DFT results

compound & case & functional & density of states within about 0.4 eV of the Fermi level [states/eV per atom] \\
\hline
alpha-TiAu & substitutional Zr on the Au site (ZrAu), 1 in 16 & PBEsol & 0.729 \\